First-principles data

Cu6In (R-3, No. 148) | DFT-r2SCAN | volume-normalized absorption cross section of a small nanosphere in water (400–700 nm) 29 μm²/μm³ | volume-normalized absorption cross section of a small nanosphere in water (700–1350 nm) 1.4 μm²/μm³